{"formula": "antimony tritelluride (010) surface", "sg": "Immm", "case": "6.3 Å thin film", "xc": "PBEsol", "remark": "doubtful", "DOS within ~0.2 eV of E_F [states/eV per atom]": 0.587}
{"formula": "AgZn2 (10-10) surface", "sg": "P6_3/mmc", "case": "13.1 Å thin film", "xc": "PBEsol", "remark": "doubtful", "DOS within ~0.2 eV of E_F [states/eV per atom]": 0.319}
{"formula": "rock-salt HfC", "sg": "Fm-3m", "case": "(001) surface, 16.3 Å film", "xc": "PBE", "DOS within ~0.2 eV of E_F [states/eV per atom]": 0.126}
{"formula": "metallic silver (111) surface", "case": "9.6 Å thin film", "xc": "WC", "DOS within ~0.2 eV of E_F [states/eV per atom]": 0.310}
{"formula": "rutile vanadium(IV) oxide (001) surface", "sg": "P4_2/mnm", "case": "5.6 Å thin film", "xc": "PBEsol", "DOS within ~0.2 eV of E_F [states/eV per atom]": 0.489, "degree of spin polarisation around E_F [%]": 93.02, "largest atomic spin magnetic moment [μB]": 1.096}
{"formula": "hcp elemental cadmium (0001) surface", "case": "7.9 Å thin film", "xc": "PBEsol", "remark": "doubtful", "DOS within ~0.2 eV of E_F [states/eV per atom]": 0.200}
{"formula": "HfMoN2 (11-20) surface", "sg": "P-6m2", "case": "5.9 Å thin film", "xc": "PBE", "DOS within ~0.2 eV of E_F [states/eV per atom]": 0.606}
{"formula": "Fe3Ni2", "sg": "C2/m", "xc": "PBEsol", "DOS within ~0.2 eV of E_F [states/eV per atom]": 1.036, "degree of spin polarisation around E_F [%]": -65.65, "largest atomic spin magnetic moment [μB]": 2.641, "experimental value": "Fe0.6Ni0.4 (alloy, Fm-3m): ordered moment 2.44 μB (polycrystal, for Fe, 298 K, disordered, neutron scattering)"}